KNO2 (potassium nitrite) in P21/c, no. 14, (010) face, 14.3 Å film; HSE; calculated band gap 4.24 eV
LaYInGa, (110) thin film, about 8 Å thick, with Pb for the outermost In; HSE; calculated band gap 0.00 eV
Cs2In2As2O in C2/m, (010) surface, 10.8 Å film; HSE; calculated band gap 1.48 eV
Nb2Rh3Zn in P4/mmm, no. 123, (110) face, 4.1 Å film; HSE; calculated band gap 0.00 eV